Computed values

Q: What does r2SCAN meta-GGA give for a (311)-oriented surface of Y15WAu16 (Fm-3m)?
A: The surface energy per unit area is 1.20 J m-2.

Q: What does r2SCAN meta-GGA give for a (150)-oriented surface of NbWB (Cmcm)?
A: The surface energy per unit area is 3.44 J m-2.

Task: estimate the GGA-PBEsol result for the (11-20) surface of Zr5CuIn3 (P-62m).
Answer: surface energy per unit area 1.76 J m-2

Task: estimate the r2SCAN+U+rVV10 result for a (100)-oriented surface of EuGdCuO4 (I4mm).
Answer: surface energy per unit area 1.58 J m-2

Task: estimate the r2SCAN meta-GGA result for the (100) surface of Ni2TiO4 (Fd-3m).
Answer: surface energy per unit area 1.49 J m-2

Q: What does r2SCAN+rVV10 give for a (10-14)-oriented surface of CdSnBiSb (R3m)?
A: The surface energy per unit area is 0.41 J m-2.

Task: estimate the r2SCAN meta-GGA result for a (114)-oriented surface of PbCu7In8Te16 (I-4).
Answer: surface energy per unit area 0.27 J m-2

Q: What does r2SCAN+rVV10 give for a (105)-oriented surface of Y5InTe4 (Immm)?
A: The surface energy per unit area is 0.63 J m-2.

Q: What does r2SCAN meta-GGA give for the (111) surface of AgV2O6 (P-1)?
A: The surface energy per unit area is 0.52 J m-2.

Task: estimate the r2SCAN+rVV10 result for a (321)-oriented surface of Cs2Pb2Te3 (I2_13) (remark: may be polar).
Answer: surface energy per unit area 0.25 J m-2

Q: What does r2SCAN meta-GGA give for a (101)-oriented surface of BaTm2Te4 (Pnma)?
A: The surface energy per unit area is 0.59 J m-2.

Task: estimate the r2SCAN meta-GGA result for a (100)-oriented surface of MoRuP (Pnma).
Answer: surface energy per unit area 2.33 J m-2

Task: estimate the r2SCAN+rVV10 result for a (130)-oriented surface of Y4TlS2 (Cmcm).
Answer: surface energy per unit area 1.02 J m-2

Q: What does r2SCAN meta-GGA give for a (110)-oriented surface of B2 YAu?
A: The surface energy per unit area is 1.07 J m-2.

Task: estimate the r2SCAN meta-GGA result for a (100)-oriented surface of Ca4Al6O12Te (I-43m).
Answer: surface energy per unit area 1.66 J m-2

Q: What does r2SCAN meta-GGA give for the (1-11) surface of Ag16SnGe7O24 (P1)?
A: The surface energy per unit area is 0.69 J m-2.